Computed values

Pd5Au4Bi (space group P4/mmm), (110) surface, 7.1 Å film by HISS → DOS near EF (about ±0.2 eV) 0.316 states/eV per atom
ZnO (space group I4/m) by GW (G0W0@PBEsol) → calculated smallest valence-to-conduction band gap at the same k-point 2.636 eV [experiment: ZnO (P63mc): band gap 3.44 eV (0 K, direct)]
MgLa2Rh4Si3 (space group P-4m2), neutral Rh-on-Si antisite defect (Rh_Si) (5-fold site), 30-atom supercell, elemental reference states by HSE (remark: doubtful: it includes the strain energy of another functional's geometry) → formation enthalpy 2.1 eV
FeTeO3F (space group P21/c), neutral O vacancy (site 1 of 3), 48-atom cell by r²SCAN (remark: not the ground state) → mean radial displacement of the defect's first coordination shell (positive outward) 0.097 Å, maximum atomic displacement in the host lattice 0.238 Å
Li8SO3 (space group Pm-3m) by GW (G0W0@PBE) → calculated band-gap energy 5.3 eV
NbRh3 (space group Pm-3m), Si-on-Rh substitution (Si_Rh), 16.7% Si doping by GGA-PBEsol → DOS near EF (about ±0.4 eV) 0.821 states/eV per atom
MoMnFeAl (space group F-43m), (110) surface, 4.1 Å film by rev-vdW-DF2 → DOS near EF (about ±0.2 eV) 1.249 states/eV per atom, near-EF spin polarization -15.61 %, maximum atom-resolved spin moment 2.143 μ_B
TaNb2Mo5 (100) (space group I4/mmm), 4.5 Å thick layer by rMS-RPBEl (remark: doubtful) → DOS near EF (about ±0.2 eV) 1.324 states/eV per atom
Ba2Ir3O8 (110) (space group C2/m), 11.1 Å thick layer by HSE (remark: doubtful: it includes the strain energy of another functional's geometry) → surface energy per unit area 0.7 J/m²
rock-salt SnSe (space group Fm-3m) by r²SCAN → modulus of rigidity (Hill average) 31.94 GPa, Hill-averaged Young's modulus 79.75 GPa, C11 135.1 GPa, C12 11.67 GPa, C44 19.88 GPa, Hill-averaged Poisson ratio 0.248 [experiment: SnSe (Pnma): shear modulus 9.7 GPa (ultrasonic pulse echo), Young's modulus 26.4 GPa (ultrasonic pulse echo), Poisson's ratio 0.37 (ultrasonic pulse echo)]
Mg15Y (space group P-6m2), Cd substituting for Mg (site 1 of 5), 1 in 45 by r²SCAN → lattice constant a 6.475 Å, unit-cell parameter c 10.30 Å, ⟨d⟩ from the doped site to its 12 NNs 3.166 Å, per-atom volume change ΔV/V0 -0.349 %
Pd2Ag7 (10-10) (space group P-31m), 12.8 Å thick layer by EAM (force field) → surface energy per unit area 1.2 J/m²